DFT results

formula, symmetry, theory, result
P₂RhSi₃, P1, r²SCAN, electron mass (at 7° from [101]) 0.15 m_e; electron mass (at 25° from [1−1−1]) 0.91 m_e; electron mass (at 10° from the normal to the ac plane) 1.3 m_e
BaMo₂O₈Sr, I4̄m2, r²SCAN, electron mass (in the ab plane) 1.3 m_e; electron mass (along c) 1.2 m_e